Q: What does r2SCAN give for tetragonal Ga24Nb7Zr (P4/mmm, no. 123)?
A: The density is 7.91 g/cm³, the energy above competing phases is 1 meV/atom, the cohesive energy is 4.08 eV/atom and the states at Fermi level is 0.16 per eV per atom.